{"formula": "amorphous phase of In-Ga-Zn-O with 5:1:6 cation stoichiometry", "case": "O atom (of a hydroxyl; neighbours In at 2.10 Å (which has 4 O), In at 2.26 Å (6 O); H at 0.979 Å; 0.98 Å from the defect) at interstitial H (charge +1; as a hydroxyl; nearest metals Zn at 2.5 Å, Zn at 2.6 Å, In at 2.6 Å, In at 2.6 Å and In at 2.8 Å), broadening = 1 eV, energy calibrated to expt. ZnO peak", "xc": "LAK with a full core hole on r2SCAN geometries", "remark": "such values missed their lab check; a learned potential made the glass", "O K-edge XANES onset energy at σ = 0.25 Mb [eV]": 532.94, "intensity-weighted mean energy of the O K-edge absorption (528–548 eV) [eV]": 539.06, "oxygen K-edge absorption peak energy (1st of 2 peaks) [eV]": 537.2, "O K-edge NEXAFS peak energy (2nd peak out of 2) [eV]": 543.2}
{"formula": "am-Ga2O3", "case": "O atom (neighbours Ga at 1.94 Å (which has 5 O), Ga at 2.01 Å (5 O), Ga at 2.04 Å (6 O), Ga at 2.04 Å (5 O)), defect-free, melt-quenched sample 4, broadened by 1 eV, energy scale aligned to the experimental peak of ZnO", "xc": "r2SCAN with half a core hole", "remark": "such values missed their lab check; a learned potential made the glass", "O K-edge XANES onset energy at σ = 0.25 Mb [eV]": 532.68, "intensity-weighted mean energy of the O K-edge absorption (528–548 eV) [eV]": 539.60, "oxygen K-edge absorption peak energy (1st of 2 peaks) [eV]": 534.6, "O K-edge NEXAFS peak energy (2nd peak out of 2) [eV]": 541.6}
{"formula": "amorphous InGaZnO4 quenched at 270 K/ps", "case": "O atom (neighbours Ga at 1.82 Å (which has 4 O), In at 2.10 Å (5 O), In at 2.45 Å (6 O)), defect-free cell from quench 4, reconstructed into a lower-energy geometry, 1 eV spectral smearing, energy scale anchored to the experimental peak of ZnO", "xc": "r2SCAN with half a core hole", "remark": "such values missed their lab check; a learned potential made the glass", "O K-edge XANES onset energy at σ = 0.25 Mb [eV]": 531.12, "intensity-weighted mean energy of the O K-edge absorption (528–548 eV) [eV]": 538.52, "oxygen K-edge absorption peak energy (1st of 3 peaks) [eV]": 533.1, "O K-edge NEXAFS peak energy (2nd peak out of 3) [eV]": 538.5, "energy of the 3rd of 3 absorption maxima at the oxygen K edge [eV]": 546.9}
{"formula": "amorphous phase of In-Ga-Zn-O with 3:1:1 cation stoichiometry", "case": "O atom (neighbours Ga at 1.87 Å (which has 4 O), Zn at 1.92 Å (4 O), In at 2.10 Å (5 O), Zn at 2.31 Å (4 O)), defect-free, melt-quenched sample 3, broadened by 1 eV, energy scale aligned to the experimental peak of ZnO", "xc": "r2SCAN with half a core hole", "remark": "such values missed their lab check; a learned potential made the glass", "O K-edge XANES onset energy at σ = 0.25 Mb [eV]": 532.24, "intensity-weighted mean energy of the O K-edge absorption (528–548 eV) [eV]": 539.05, "oxygen K-edge absorption peak energy (1st of 3 peaks) [eV]": 534.9, "O K-edge NEXAFS peak energy (2nd peak out of 3) [eV]": 537.7, "energy of the 3rd of 3 absorption maxima at the oxygen K edge [eV]": 546.9}
{"formula": "amorphous InZnO_x (In/Zn = 1/3)", "case": "O atom (neighbours Zn at 1.93 Å (which has 4 O), Zn at 1.98 Å (4 O), Zn at 2.05 Å (5 O), In at 2.09 Å (6 O)), defect-free, melt-quenched sample 1, broadened by 1 eV, energy scale aligned to the experimental peak of ZnO", "xc": "LAK with a full core hole on r2SCAN geometries", "remark": "such values missed their lab check; a learned potential made the glass", "O K-edge XANES onset energy at σ = 0.25 Mb [eV]": 531.83, "intensity-weighted mean energy of the O K-edge absorption (528–548 eV) [eV]": 538.70, "oxygen K-edge absorption peak energy (1st of 3 peaks) [eV]": 533.9, "O K-edge NEXAFS peak energy (2nd peak out of 3) [eV]": 537.0, "energy of the 3rd of 3 absorption maxima at the oxygen K edge [eV]": 545.5}
{"formula": "amorphous phase of In-Ga-Zn-O with 2:1:1 cation stoichiometry", "case": "O atom (neighbours Ga at 1.87 Å (which has 5 O), Ga at 1.89 Å (4 O), In at 2.12 Å (5 O)), defect-free, melt-quenched sample 2, broadened by 1 eV, energy scale aligned to the experimental peak of ZnO", "xc": "r2SCAN with a full core hole", "remark": "such values missed their lab check; a learned potential made the glass", "O K-edge XANES onset energy at σ = 0.25 Mb [eV]": 532.62, "intensity-weighted mean energy of the O K-edge absorption (528–548 eV) [eV]": 538.48, "O K-edge NEXAFS peak energy (sole peak) [eV]": 534.9}
{"formula": "amorphous InGaO_x (In/Ga = 3/1)", "case": "O atom (neighbours Ga at 1.86 Å (which has 4 O), In at 2.13 Å (5 O), In at 2.21 Å (5 O); 2.43 Å from the defect) at an O vacancy (charge +2; the missing O was bonded to 3 In and 1 Ga; nearest metals In at 2.2 Å, Ga at 2.3 Å, In at 2.3 Å, In at 2.8 Å and Ga at 3.1 Å), broadening = 1 eV, energy calibrated to expt. ZnO peak", "xc": "r2SCAN with a full core hole", "remark": "such values missed their lab check; a learned potential made the glass", "O K-edge XANES onset energy at σ = 0.25 Mb [eV]": 531.73, "intensity-weighted mean energy of the O K-edge absorption (528–548 eV) [eV]": 538.29, "oxygen K-edge absorption peak energy (1st of 2 peaks) [eV]": 533.7, "O K-edge NEXAFS peak energy (2nd peak out of 2) [eV]": 538.7}
{"formula": "amorphous phase of In-Ga-Zn-O with 1:3:2 cation stoichiometry", "case": "O atom (neighbours Ga at 1.88 Å (which has 4 O), Ga at 2.02 Å (5 O), In at 2.17 Å (6 O)), defect-free, melt-quenched sample 3, broadened by 1 eV, energy scale aligned to the experimental peak of ZnO", "xc": "r2SCAN with a full core hole", "remark": "such values missed their lab check; a learned potential made the glass", "O K-edge XANES onset energy at σ = 0.25 Mb [eV]": 531.72, "intensity-weighted mean energy of the O K-edge absorption (528–548 eV) [eV]": 538.75, "oxygen K-edge absorption peak energy (1st of 2 peaks) [eV]": 533.2, "O K-edge NEXAFS peak energy (2nd peak out of 2) [eV]": 541.8}
{"formula": "amorphous In2O3", "case": "O atom (neighbours In at 2.09 Å (which has 5 O), In at 2.12 Å (5 O), In at 2.23 Å (7 O)), defect-free, quenched sample 1, 1 eV broadening, energy scale calibrated to ZnO's measured peak", "xc": "r2SCAN with a full core hole", "remark": "such values missed their lab check; a learned potential made the glass", "O K-edge XANES onset energy at σ = 0.25 Mb [eV]": 530.99, "intensity-weighted mean energy of the O K-edge absorption (528–548 eV) [eV]": 538.48, "oxygen K-edge absorption peak energy (1st of 4 peaks) [eV]": 532.7, "O K-edge NEXAFS peak energy (2nd peak out of 4) [eV]": 536.6, "energy of the 3rd of 4 absorption maxima at the oxygen K edge [eV]": 539.3, "4th peak energy in O K-XANES (of 4 peaks) [eV]": 546.3}
{"formula": "amorphous InZnO_x (In/Zn = 1/1)", "case": "random O atom, non-defective", "xc": "r2SCAN with a full core hole", "remark": "such values missed their lab check; a learned potential made the glass", "photon energy at which the O K-edge absorption cross-section rises to 0.25 Mb (mean of the 4 sites where the absorber is bonded to 4 In, 1 eV broadening, calibrated on the experimental ZnO peak) [eV]": 531.35, "average O K-edge XAS onset for the 4 atoms with 1 In and 3 Zn nearest neighbors (σ_abs = 0.25 Mb, 1 eV broadening, calibrated against the measured peak of ZnO) [eV]": 532.03, "mean O K-edge centroid energy for 32 sites (528–548 eV window, 1 eV broadening, calibrated against the experimental ZnO peak) [eV]": 538.29, "O K-edge absorption centroid (528–548 eV, 1 eV broadening, calibrated to the measured ZnO peak, minimum over 32 sites) [eV]": 537.48, "maximum over 32 sites of the intensity-weighted mean energy of the O K-edge absorption in the 528–548 eV range, with 1 eV broadening and calibration to the measured ZnO peak [eV]": 538.70, "dispersion (1 s.d.) of oxygen K-edge X-ray absorption centroids across 32 sites [eV]": 0.28}
{"formula": "amorphous InGaO_x (In/Ga = 1/1)", "case": "O atom (neighbours In at 2.09 Å (which has 6 O), In at 2.10 Å (6 O), In at 2.13 Å (5 O)), defect-free, melt-quenched sample 3, broadened by 1 eV, energy scale aligned to the experimental peak of ZnO", "xc": "r2SCAN with a full core hole", "remark": "such values missed their lab check; a learned potential made the glass", "O K-edge XANES onset energy at σ = 0.25 Mb [eV]": 531.38, "intensity-weighted mean energy of the O K-edge absorption (528–548 eV) [eV]": 538.35, "oxygen K-edge absorption peak energy (1st of 3 peaks) [eV]": 533.0, "O K-edge NEXAFS peak energy (2nd peak out of 3) [eV]": 536.4, "energy of the 3rd of 3 absorption maxima at the oxygen K edge [eV]": 539.5}
{"formula": "amorphous phase of In-Ga-Zn-O with 1:3:6 cation stoichiometry", "case": "O atom (neighbours Ga at 1.85 Å (which has 3 O), Zn at 1.99 Å (4 O), In at 2.17 Å (5 O); 2.41 Å from the defect) at an O vacancy (charge 0; the missing O was bonded to 1 In, 2 Ga and 1 Zn; nearest metals Ga at 1.7 Å, Ga at 1.7 Å, Zn at 1.8 Å, In at 2.7 Å and Ga at 3.2 Å), broadening = 1 eV, energy calibrated to expt. ZnO peak", "xc": "r2SCAN with a full core hole", "remark": "such values missed their lab check; a learned potential made the glass", "O K-edge XANES onset energy at σ = 0.25 Mb [eV]": 531.41, "intensity-weighted mean energy of the O K-edge absorption (528–548 eV) [eV]": 538.53, "oxygen K-edge absorption peak energy (1st of 3 peaks) [eV]": 532.3, "O K-edge NEXAFS peak energy (2nd peak out of 3) [eV]": 534.7, "energy of the 3rd of 3 absorption maxima at the oxygen K edge [eV]": 540.9}